* LaMgPt (112̄0) surface in #189: r²SCAN surface energy γ 0.92 J/m²